First-principles data

RPBE//rev-vdW-DF2 run on *Ta(CH3)2Cl2 → *Ta(CH3)Cl2 + *CH3 on the Al-terminated (110) facet of Al3Ta finished: E_a from the adsorbed reactant = 0.50 eV
rev-vdW-DF2 run on CH3CH2C* → CH3CHC* + H* on the Al-terminated Al3Ti(110) surface (remark: this method missed its lab check) finished: E_a from the adsorbed reactant = 0.59 eV
optB88-vdW//rev-vdW-DF2 run on CHCCH* dissociation to CHC* + CH* on Si-precovered NiSi(111) (Ni/Si termination, 10.4 Si adatoms nm⁻²), A = 1.16 nm² (remark: the same calculation in rev-vdW-DF2 missed its lab check on clean surfaces' barriers; the surface itself rearranges) finished: E_a from the adsorbed reactant = 2.31 eV, reverse barrier referenced to the products adsorbed separately = 2.38 eV, change in apparent activation energy relative to the clean surface, both measured from the gas phase = 0.38 eV
r2SCAN+rVV10//rev-vdW-DF2 run on the reaction Rh(CH2CHCH2)(CO)* → Rh(CH2CHCH2)* + CO* on Rh(211) (remark: the same calculation in rev-vdW-DF2 missed its lab check; the saddle is mainly another motion than the bond's breaking; the slab's lower magnetic state isn't used) finished: E_a from the adsorbed reactant = 0.40 eV
RPBE//rev-vdW-DF2 run on splitting of surface-bound Ta(NH)F5 into surface-bound TaF5 and NH on the nitrogen-terminated (10-11) face of the epsilon phase of TaN (remark: the barrier may be far too high, as the path may not begin at the reactant's lowest pose) finished: E_a from the adsorbed reactant = 0.67 eV
RPBE//rev-vdW-DF2 run on Ti(NH)Br4* → TiBr4* + NH* on N/Ti-terminated TiN(100) finished: E_a from the adsorbed reactant = 2.20 eV
optB88-vdW//rev-vdW-DF2 run on reaction O2* → 2 O* on Ir(111) precovered with 1.9 (MeCp) per nm², A = 1.61 nm² (remark: the same calculation in rev-vdW-DF2 missed its lab check on clean surfaces' barriers) finished: E_a from the adsorbed reactant = 0.06 eV, reverse barrier referenced to the products adsorbed separately = 2.32 eV
rev-vdW-DF2 run on Sc(C2H5)I2* dissociation to Sc(C2H4)I2* + H* on the Al3Sc(111) surface exposing both Al and Sc (remark: this method missed its lab check; the barrier may be too low, as DFT didn't follow the whole path) finished: E_a from the adsorbed reactant = 0.77 eV
r2SCAN+rVV10//rev-vdW-DF2 run on elementary step Mo(CH3NCH2)* + * → Mo* + CH3NCH2* on Mo(110) (remark: the same calculation in rev-vdW-DF2 missed its lab check) finished: E_a from the adsorbed reactant = 0.50 eV
optB88-vdW//rev-vdW-DF2 run on *MoOI4 → *MoOI3 + *I on t-MoSi2(112) (tetragonal phase, Si-terminated) (remark: the same calculation in rev-vdW-DF2 missed its lab check; the surface itself rearranges) finished: E_a from the adsorbed reactant = 0.14 eV
optB88-vdW//rev-vdW-DF2 run on breakdown of CH2CCH already adsorbed on ruthenium (0001) into CH2C* and CH* (remark: the same calculation in rev-vdW-DF2 missed its lab check) finished: E_a from the adsorbed reactant = 0.76 eV
rev-vdW-DF2 run on dissociation of adsorbed CH2N into adsorbed HCN and H on Mo/N-terminated β-Mo2N(001) (remark: this method missed its lab check) finished: E_a from the adsorbed reactant = 0.44 eV
RPBE//rev-vdW-DF2 run on cyclo[CCHCHCHCH](ads) → CHCHCHCHC(ads) on Ni(111) finished: E_a from the adsorbed reactant = 0.70 eV
optB88-vdW//rev-vdW-DF2 run on CH3CH(CH3)CH3* dissociation to CH3CH(CH2)CH3* + H* on the NiAl(110) surface exposing both Al and Ni (remark: the same calculation in rev-vdW-DF2 missed its lab check) finished: E_a from the adsorbed reactant = 1.50 eV, apparent activation barrier, referenced to the gas-phase reactant = 1.05 eV
rev-vdW-DF2 run on CH3CH(CH)OH(a) → CH3CH(C)OH(a) + H(a) on the Co(0001) facet (remark: this method missed its lab check) finished: E_a from the adsorbed reactant = 0.23 eV
RPBE//rev-vdW-DF2 run on the reaction SiI3CH2CHCH2* → CH2CHCH2* + SiI3* on Si-terminated MnP-type RhSi(011) (axes b < a < c) (remark: a reactant or product has no intact minimum) finished: E_a from the adsorbed reactant = 1.00 eV, apparent activation barrier, referenced to the gas-phase reactant = 0.99 eV
rev-vdW-DF2 run on dissociation of adsorbed SiH2OCH(CH3)2 into SiHOCH(CH3)2* and H* on Si-terminated C54 TiSi2(111) (remark: this method missed its lab check) finished: E_a from the adsorbed reactant = 0.42 eV
optB88-vdW//rev-vdW-DF2 run on reaction HMe-amd* → Me-amd* + H* on Al/Rh-terminated RhAl(110), HMe-amd: N,N'-dimethylacetamidine, Me-amd: N,N'-dimethylacetamidinate (remark: the same calculation in rev-vdW-DF2 missed its lab check) finished: E_a from the adsorbed reactant = 0.48 eV, apparent activation barrier, referenced to the gas-phase reactant = -0.95 eV
r2SCAN+rVV10//rev-vdW-DF2 run on the reaction CHC* → CH* + C* on W(110) (remark: the same calculation in rev-vdW-DF2 missed its lab check) finished: E_a from the adsorbed reactant = 1.36 eV
optB88-vdW//rev-vdW-DF2 run on reaction Co(tmeda)* → Co(CH3N(CH2)CH2CH2N(CH3)CH3)* + H* on Al/Co-terminated CoAl(110), tmeda: tetramethylethylenediamine (remark: the same calculation in rev-vdW-DF2 missed its lab check; the program warned about an electronic state) finished: E_a from the adsorbed reactant = 1.02 eV
RPBE//rev-vdW-DF2 run on carbon-depositing step CH3C* → CH3* + C* on silicon-terminated CoSi2(111) (remark: the surface itself rearranges) finished: E_a from the adsorbed reactant = 2.27 eV
optB88-vdW//rev-vdW-DF2 run on the reaction cyclo[CCHCHCHCHCH]* → CHCHCHCHCHC* on Ru/Si-terminated CsCl-type RuSi(110) (remark: the same calculation in rev-vdW-DF2 missed its lab check) finished: E_a from the adsorbed reactant = 1.54 eV
r2SCAN+rVV10//rev-vdW-DF2 run on the reaction Ti(Cp)* → Ti* + (Cp)* on Al-terminated γ-TiAl(110) (remark: the same calculation in rev-vdW-DF2 missed its lab check; the energy of spin polarization is rev-vdW-DF2's; the slab's lower magnetic state isn't used) finished: E_a from the adsorbed reactant = 2.72 eV
RPBE//rev-vdW-DF2 run on the reaction CH3C(CH)CH2* → CH3C(CH)CH* + H* on Al/Ir-terminated IrAl(110) finished: E_a from the adsorbed reactant = 0.46 eV
optB88-vdW//rev-vdW-DF2 run on the reaction COH* → CO* + H* on Co/Si-terminated CoSi(100) (remark: the same calculation in rev-vdW-DF2 missed its lab check; the saddle has no imaginary mode on a rigid slab; the saddle is mainly another motion than the bond's breaking) finished: E_a from the adsorbed reactant = 0.25 eV
optB88-vdW//rev-vdW-DF2 run on elementary step SiH3OC(CF3)(CHC(CF3)(O))* → SiH3* + hfac* over Cu(111), hfac: hexafluoroacetylacetonate (remark: the same calculation in rev-vdW-DF2 missed its lab check; it probably has a faster way to split) finished: E_a from the adsorbed reactant = 0.65 eV, apparent activation barrier, referenced to the gas-phase reactant = -0.30 eV
rev-vdW-DF2 run on dissociation of cyclo[CH(SiI3)CHCHCHCH]* into cyclo[CH(SiI2)CHCHCHCH]* and I* on the Si-terminated PtSi(011) surface (axes b < a < c) (remark: this method missed its lab check) finished: E_a from the adsorbed reactant = 0.56 eV, apparent activation barrier, referenced to the gas-phase reactant = -1.78 eV
rev-vdW-DF2 run on reaction NbCp(CO)4* → Nb(cyclo[CCHCHCHCH])(CO)4* + H* on Si-terminated NbSi2(10-12) precovered with 15.6 Nb per nm², A = 2.05 nm² (remark: this method missed its lab check on clean surfaces' barriers; the surface itself rearranges; it may split as it lands; the barrier may be too high, as the path starts above the reactants' lowest state) finished: E_a from the adsorbed reactant = 2.07 eV
r2SCAN+rVV10//rev-vdW-DF2 run on formation of C5H5* and SiH3* from cyclo[CH(SiH3)CHCHCHCH]* on IrSi(011) with Si termination (lattice constants b < a < c) (remark: the same calculation in rev-vdW-DF2 missed its lab check; a much lower path may exist; it probably has a faster way to split) finished: E_a from the adsorbed reactant = 2.11 eV, apparent activation barrier, referenced to the gas-phase reactant = 0.04 eV